Calculations on SnO2 (tin dioxide) in P4_2/mnm (rutile-type, (001)[010] shear, all other stress components relaxed) with r²SCAN yield a shear modulus (at small strain) of 99 GPa. With r²SCAN, we obtain for Sn (tin) in I4_1/amd (white-tin-type structure, (110)[001] shear, other stresses relaxed) a shear modulus (at small strain) of 27.3 GPa.